First-principles data

Compound	Space group	Functional	Volume [Å³ per atom]
trigonal Ti4MoCo	#164	r2SCAN	15.3